First-principles data

1. C migration along the Σ5 (310)[001] symmetric tilt grain boundary in fcc Ir: DFT-r2SCAN (remark: this method missed its lab check) Q ∥ [001] (incl. any defect formation) 0.75 eV, Q ∥ [13̄0] (incl. any defect formation) 1.03 eV, activation energy difference relative to bulk diffusion, along the easiest direction -0.80 eV, minimum Qgb plus segregation energy, relative to lattice diffusion -2.72 eV
2. N migration along the hcp Ru (112̄4)[11̄00] symmetric tilt GB: DFT-PBEsol (remark: the same calculation in r2SCAN missed its lab check) Q ∥ [11̄00] (incl. any defect formation) 1.74 eV, Q ∥ [224̄3̄] (incl. any defect formation) 1.41 eV, activation energy difference relative to bulk diffusion, along the easiest direction 0.35 eV, minimum Qgb plus segregation energy, relative to lattice diffusion -1.49 eV